Relaxed structures from a DFT study of a CuInP2S6-type monolayer of CuGaP2S6

They can include metastable forms, forms that only their symmetry keeps from distorting, and reference structures, such as a clean host or a free molecule. Many lattices were held, and may come from another functional.

A free-standing sheet (1 Cu, 1 Ga, 2 P and 6 S atoms), relaxed in r2SCAN+rVV10 with the lattice free:
10
Lattice="5.1132 -2.9521 0 5.1132 2.9521 0 0 0 18" pbc="T T F"
S 5.151 -0.978 7.423
S 8.498 -0.954 7.423
S 6.804 1.932 7.423
P 0 0 7.905
Cu 3.409 0 9
Ga 6.818 0 9
P 0 0 10.095
S 6.804 -1.932 10.577
S 5.151 0.978 10.577
S 8.498 0.954 10.577

A free-standing sheet (2 Cu, 2 Ga, 4 P and 12 S atoms), relaxed in r2SCAN+rVV10:
20
Lattice="5.1734 -2.9869 0 10.3468 5.9737 0 0 0 18" pbc="T T F"
S 11.931 4.842 7.246
S 5.365 -1.01 7.272
S 13.748 2.092 7.297
S 8.585 -0.806 7.419
S 6.85 1.914 7.499
S 10.425 1.948 7.489
Cu 3.437 -0.002 7.6
P 15.472 2.984 7.81
P 5.223 2.987 7.993
Ga 12.125 2.949 8.931
Ga 6.838 0.028 9.069
P 5.148 -2.944 10.007
P 5.195 2.943 10.19
Cu 8.627 2.976 10.4
S 6.821 -1.945 10.511
S 13.752 3.902 10.501
S 10.53 4.045 10.581
S 5.285 1.005 10.703
S 11.963 1.154 10.728
S 8.574 0.806 10.754

A free-standing sheet (2 Cu, 2 Ga, 4 P and 12 S atoms), relaxed in r2SCAN+rVV10:
20
Lattice="5.1734 -2.9869 0 10.3468 5.9737 0 0 0 18" pbc="T T F"
S 5.217 -1.027 7.375
S 8.628 -0.942 7.375
S 6.848 1.969 7.375
S 10.39 1.959 7.375
S 13.801 2.045 7.375
S 12.022 4.956 7.375
P 0 0 7.879
P 5.173 2.987 7.879
Ga 6.898 0 8.762
Ga 12.071 2.987 8.762
P 0 0 10.076
P 5.173 2.987 10.076
Cu 3.449 0 10.323
Cu 8.622 2.987 10.323
S 6.773 -1.832 10.625
S 8.547 0.808 10.625
S 5.374 1.024 10.625
S 11.946 1.155 10.625
S 13.72 3.795 10.625
S 10.547 4.011 10.625

A free-standing sheet (1 Cu, 1 Ga, 2 P and 6 S atoms), relaxed in r2SCAN with the lattice free:
10
Lattice="5.1954 -2.9996 0 5.1954 2.9996 0 0 0 18" pbc="T T F"
S 5.255 -1.042 7.394
S 8.666 -0.927 7.394
S 6.861 1.969 7.394
P 0 0 7.905
Ga 6.927 0 8.782
P 0 0 10.105
Cu 3.464 0 10.384
S 6.798 -1.846 10.654
S 8.59 0.811 10.654
S 5.393 1.035 10.654

A free-standing sheet (1 Cu, 1 Ga, 2 P and 6 S atoms), relaxed in r2SCAN:
10
Lattice="5.1954 -2.9996 0 5.1954 2.9996 0 0 0 18" pbc="T T F"
S 5.241 -1.016 7.432
S 8.65 -0.952 7.432
S 6.89 1.968 7.432
P 0 0 7.906
Cu 3.464 0 9
Ga 6.927 0 9
P 0 0 10.094
S 6.89 -1.968 10.568
S 5.241 1.016 10.568
S 8.65 0.952 10.568

A free-standing sheet (1 Cu, 1 Ga, 2 P and 6 S atoms), relaxed in r2SCAN:
10
Lattice="5.1954 -2.9996 0 5.1954 2.9996 0 0 0 18" pbc="T T F"
S 5.255 -1.042 7.374
S 8.666 -0.927 7.374
S 6.861 1.97 7.374
P 0 0 7.885
Ga 6.927 0.001 8.761
P 0 0 10.085
Cu 3.464 0 10.364
S 6.799 -1.846 10.634
S 8.591 0.811 10.634
S 5.393 1.034 10.633

A free-standing sheet (1 Cu, 1 Ga, 2 P and 6 S atoms), relaxed in r2SCAN with the lattice free:
10
Lattice="5.1342 -2.9642 0 5.1342 2.9642 0 0 0 18" pbc="T T F"
S 5.175 -0.99 7.423
S 8.538 -0.952 7.423
S 6.824 1.941 7.423
P 0 0 7.905
Cu 3.423 0 9
Ga 6.846 0 9
P 0 0 10.095
S 6.824 -1.941 10.577
S 5.175 0.99 10.577
S 8.538 0.952 10.577

A free-standing sheet (1 Cu, 1 Ga, 2 P and 6 S atoms), relaxed in r2SCAN:
10
Lattice="5.1954 -2.9996 0 5.1954 2.9996 0 0 0 18" pbc="T T F"
S 5.189 -1.208 7.237
S 6.737 1.791 7.363
S 3.377 1.833 7.589
P 5.123 2.887 7.902
Cu 4.171 0 9
Ga 6.93 0 9
P 5.123 -2.887 10.098
S 3.377 -1.833 10.411
S 6.737 -1.791 10.637
S 5.189 1.208 10.763

A free-standing sheet (1 Cu, 1 Ga, 2 P and 6 S atoms), relaxed in r2SCAN:
10
Lattice="5.1954 -2.9996 0 5.1954 2.9996 0 0 0 18" pbc="T T F"
S 5.293 -1.058 7.383
S 6.915 1.928 7.442
S 3.482 2.009 7.457
P 5.215 2.983 7.905
Cu 3.235 0 9
Ga 6.908 0 9
P 5.215 -2.983 10.095
S 3.482 -2.009 10.543
S 6.915 -1.928 10.558
S 5.293 1.058 10.617

A free-standing sheet (1 Cu, 1 Ga, 2 P and 6 S atoms), relaxed in r2SCAN while held at one point of the path of reversal:
10
Lattice="5.1954 -2.9996 0 5.1954 2.9996 0 0 0 18" pbc="T T F"
S 5.188 -1.207 7.253
S 6.737 1.792 7.378
S 3.377 1.833 7.604
P 5.123 2.888 7.917
Cu 4.17 0 9.016
Ga 6.931 0.001 9.016
P 5.124 -2.888 10.114
S 3.377 -1.833 10.427
S 6.737 -1.792 10.653
S 5.189 1.207 10.778

A free-standing sheet (1 Cu, 1 Ga, 2 P and 6 S atoms), relaxed in r2SCAN while held at one point of the path of reversal:
10
Lattice="5.1954 -2.9996 0 5.1954 2.9996 0 0 0 18" pbc="T T F"
S 5.289 -1.055 7.403
S 8.676 -0.988 7.472
S 6.913 1.931 7.455
P 5.214 2.985 7.921
Cu 3.242 -0.004 9.016
Ga 6.911 0.001 9.016
P 5.215 -2.984 10.11
S 6.916 -1.931 10.574
S 8.677 0.988 10.561
S 5.292 1.056 10.629

A free-standing sheet (2 Cu, 2 Ga, 4 P and 12 S atoms), relaxed in r2SCAN:
20
Lattice="5.1954 -2.9996 0 10.3909 5.9992 0 0 0 18" pbc="T T F"
S 11.977 4.872 7.244
S 5.385 -1.015 7.273
S 13.812 2.12 7.284
S 8.626 -0.809 7.424
S 6.866 1.908 7.496
S 10.488 1.939 7.478
Cu 3.451 0 7.567
P 15.537 3.003 7.806
P 5.247 2.993 7.994
Ga 12.179 2.96 8.925
Ga 6.865 0.029 9.075
P 5.164 -2.958 10.006
P 5.223 2.958 10.194
Cu 8.666 2.988 10.433
S 6.826 -1.946 10.522
S 13.806 3.9 10.504
S 10.573 4.066 10.576
S 5.321 1.023 10.716
S 12.014 1.156 10.727
S 8.621 0.809 10.756

A free-standing sheet (2 Cu, 2 Ga, 4 P and 12 S atoms), relaxed in r2SCAN:
20
Lattice="5.1954 -2.9996 0 10.3909 5.9992 0 0 0 18" pbc="T T F"
S 5.255 -1.042 7.37
S 8.666 -0.927 7.37
S 6.861 1.969 7.37
S 10.45 1.957 7.37
S 13.861 2.072 7.37
S 12.056 4.969 7.37
P 0 0 7.881
P 5.195 3 7.881
Ga 6.927 0 8.758
Ga 12.123 3 8.758
P 0 0 10.081
P 5.195 3 10.081
Cu 3.464 0 10.36
Cu 8.659 3 10.36
S 6.798 -1.846 10.63
S 8.59 0.811 10.63
S 5.393 1.035 10.63
S 11.994 1.154 10.63
S 13.786 3.811 10.63
S 10.588 4.034 10.63

A free-standing sheet (1 Cu, 1 Ga, 2 P and 6 S atoms), relaxed in PBEsol with the lattice free:
10
Lattice="5.082 -2.9341 0 5.082 2.9341 0 0 0 18" pbc="T T F"
S 8.434 -0.975 7.428
S 5.103 -0.949 7.428
S 6.791 1.924 7.428
P 0 0 7.903
Cu 3.388 0 9
Ga 6.776 0 9
P 0 0 10.097
S 6.791 -1.924 10.572
S 5.103 0.949 10.572
S 8.434 0.975 10.572

A free-standing sheet (2 Cu, 2 Ga, 4 P and 12 S atoms), relaxed in PBEsol:
20
Lattice="5.1446 -2.9702 0 10.2891 5.9404 0 0 0 18" pbc="T T F"
S 11.874 4.796 7.233
S 5.348 -0.981 7.269
S 13.654 2.079 7.283
S 8.517 -0.803 7.412
S 6.83 1.896 7.5
S 10.356 1.954 7.487
Cu 3.416 -0.004 7.592
P 15.386 2.97 7.804
P 5.192 2.968 7.992
Ga 12.059 2.93 8.926
Ga 6.797 0.027 9.074
P 5.119 -2.93 10.008
P 5.169 2.929 10.196
Cu 8.577 2.956 10.408
S 6.803 -1.936 10.513
S 13.66 3.892 10.5
S 10.48 4.004 10.588
S 5.263 0.983 10.717
S 11.91 1.171 10.731
S 8.506 0.8 10.767

A free-standing sheet (2 Cu, 2 Ga, 4 P and 12 S atoms), relaxed in PBEsol:
20
Lattice="5.1446 -2.9702 0 10.2891 5.9404 0 0 0 18" pbc="T T F"
S 5.171 -1.003 7.373
S 8.572 -0.961 7.373
S 6.835 1.964 7.373
S 10.316 1.968 7.373
S 13.717 2.009 7.373
S 11.98 4.934 7.373
P 0 0 7.873
P 5.145 2.97 7.873
Ga 6.859 0 8.76
Ga 12.004 2.97 8.76
P 0 0 10.076
P 5.145 2.97 10.076
Cu 3.43 0 10.329
Cu 8.574 2.97 10.329
S 6.746 -1.8 10.627
S 8.475 0.802 10.627
S 5.357 0.998 10.627
S 11.891 1.17 10.627
S 13.619 3.772 10.627
S 10.502 3.968 10.627

A free-standing sheet (1 Cu, 1 Ga, 2 P and 6 S atoms), relaxed in LDA with the lattice free:
10
Lattice="5.0355 -2.9072 0 5.0355 2.9072 0 0 0 18" pbc="T T F"
S 8.35 -0.979 7.442
S 5.048 -0.927 7.442
S 6.744 1.907 7.442
P 0 0 7.907
Cu 3.357 0 9
Ga 6.714 0 9
P 0 0 10.093
S 6.744 -1.907 10.558
S 5.048 0.927 10.558
S 8.35 0.979 10.558

A free-standing sheet (2 Cu, 2 Ga, 4 P and 12 S atoms), relaxed in LDA:
20
Lattice="5.0933 -2.9406 0 10.1866 5.8812 0 0 0 18" pbc="T T F"
S 11.766 4.736 7.247
S 5.297 -0.967 7.277
S 13.509 2.029 7.313
S 8.425 -0.796 7.412
S 6.783 1.892 7.514
S 10.229 1.959 7.512
Cu 3.384 -0.004 7.595
P 15.232 2.933 7.814
P 5.14 2.946 7.994
Ga 11.935 2.905 8.933
Ga 6.735 0.026 9.067
P 5.075 -2.897 10.006
P 5.111 2.895 10.186
Cu 8.491 2.928 10.405
S 6.768 -1.925 10.488
S 13.527 3.88 10.486
S 10.378 3.958 10.588
S 5.189 0.951 10.687
S 11.794 1.163 10.723
S 8.405 0.795 10.753

A free-standing sheet (2 Cu, 2 Ga, 4 P and 12 S atoms), relaxed in LDA:
20
Lattice="5.0933 -2.9406 0 10.1866 5.8812 0 0 0 18" pbc="T T F"
S 5.094 -0.977 7.389
S 8.485 -0.981 7.389
S 6.794 1.958 7.389
S 10.188 1.964 7.389
S 13.578 1.96 7.389
S 11.887 4.898 7.389
P 0 0 7.876
P 5.093 2.941 7.876
Ga 6.791 0 8.755
Ga 11.884 2.941 8.755
P 0 0 10.067
P 5.093 2.941 10.067
Cu 3.396 0 10.321
Cu 8.489 2.941 10.321
S 6.686 -1.771 10.611
S 8.377 0.795 10.611
S 5.309 0.976 10.611
S 11.78 1.169 10.611
S 13.471 3.736 10.611
S 10.403 3.917 10.611

A free-standing sheet (2 Cu, 2 Ga, 4 P and 12 S atoms), loosely relaxed in r2SCAN+rVV10:
20
Lattice="10.3468 -5.9737 0 5.1734 2.9869 0 0 0 18" pbc="T T F"
S 8.962 -0.66 6.846
S 14.189 -3.726 6.969
S 10.655 -3.883 7.398
S 7.145 -3.705 7.421
S 5.592 -0.863 7.611
S 2 -0.784 7.735
P 5.278 -2.866 7.863
P 0.244 0.079 7.962
Cu 8.931 -2.543 8.159
Ga 12.509 -2.86 8.304
Ga 6.418 -0.403 9.698
Cu 2.762 -0.131 9.843
P 10.008 -0.258 10.038
P 15.214 -3.102 10.138
S 9.879 -2.211 10.265
S 13.322 -2.373 10.389
S 8.233 0.691 10.601
S 4.661 0.835 10.581
S 6.33 -2.29 11.032
S 11.462 -5.19 11.155

A free-standing sheet (2 Cu, 2 Ga, 4 P and 12 S atoms), loosely relaxed in r2SCAN+rVV10:
20
Lattice="5.1734 -2.9869 0 10.3468 5.9737 0 0 0 18" pbc="T T F"
S 6.618 1.898 7.243
S 8.434 -0.852 7.293
S 10.397 2.02 7.266
S 13.62 2.224 7.419
S 5.111 -0.994 7.493
S 11.885 4.946 7.507
Cu 8.47 3.029 7.6
P 10.159 0.041 7.806
P 15.427 3.03 7.997
Ga 6.815 0 8.93
Ga 11.861 3.059 9.069
P 10.179 0.085 10.002
P 15.398 2.989 10.193
Cu 3.31 0.032 10.398
S 8.436 0.961 10.493
S 11.852 1.086 10.506
S 5.212 1.104 10.58
S 6.646 -1.79 10.733
S 10.314 4.035 10.705
S 13.604 3.838 10.756
